Simulation summary

[r²SCAN+rVV10] trigonal La₂SbS in P3̄m1: absorption cross section per particle volume (C_abs/V) for a small sphere immersed in water, 400 to 700 nm = 15 μm²/μm³, absorption cross section per particle volume (C_abs/V) for a small sphere immersed in water, 700 to 1350 nm = 14 μm²/μm³
[DFT (r2SCAN)] orthorhombic La₂Mg₃Ge₆ in Cmcm: smallest germanium–germanium separation d_min = 2.49 Å, minimum Mg–Ge interatomic distance = 2.73 Å, minimum La–Ge interatomic distance = 3.22 Å
[DFT (r2SCAN)] ErCo2Ge2 in I4/mmm: ε_2 at 3 eV excluding the intraband (Drude) term = 11, ε_2 at 5 eV excluding the intraband (Drude) term = 8.8
[DFT (r2SCAN)] monoclinic BaAlNbO₅ in C2/c: size of the Al NMR quadrupolar coupling C_Q = 2.20 MHz, highest NQR transition frequency for Al = 0.617 MHz, zz component of the Nb electric-field-gradient tensor in its principal axis system = 7.74 ×10²¹ V/m², (V_xx − V_yy)/V_zz at the Nb site = 0.69, size of the Nb NMR quadrupolar coupling C_Q = 59.9 MHz, highest NQR transition frequency for Nb = 9.59 MHz
[DFT (r2SCAN)] orthorhombic Pd₅CuBi₂ in Pmma: ε_2 at 3 eV excluding the intraband (Drude) term = 13, ε_2 at 5 eV excluding the intraband (Drude) term = 7.3
[r²SCAN+rVV10] orthorhombic MgZnTe₂ in Pna2₁: minimum Zn–Te interatomic distance = 2.64 Å, minimum Mg–Te interatomic distance = 2.78 Å
[DFT (r2SCAN)] tetragonal Ca₂PdAu₃Zn₄ in P4̄m2: intensity reflection coefficient at 450 nm = 64 %, intensity reflection coefficient at 550 nm = 71 %, intensity reflection coefficient at 633 nm = 71 %, intensity reflection coefficient at 650 nm = 72 %
[DFT (r2SCAN)] tetragonal Cr₂BeB₂ in P4/mbm: partial DOS of Cr 3d states at E_F per eV and Cr atom = 0.69, partial DOS of B 2p states at E_F per eV and B atom = 0.041